Calculated properties

low-density non-crystalline InGaZnO4 (mass density 4.75 g/cm³), In atom (bonded to 5 O; 3.85 Å from the defect) at an O vacancy holding one H (charge +1; as H on metal; the missing O was bonded to 2 Ga and 1 Zn; nearest metals Zn at 2.0 Å, Ga at 2.5 Å, Ga at 3.3 Å, In at 3.6 Å and In at 3.7 Å) by LAK on r2SCAN geometries (remark: such values missed their lab check, which had only other elements; a learned potential made the glass; includes a lasting rearrangement of the glass) -> quadrupole coupling constant C_Q of ¹¹⁵In 205 MHz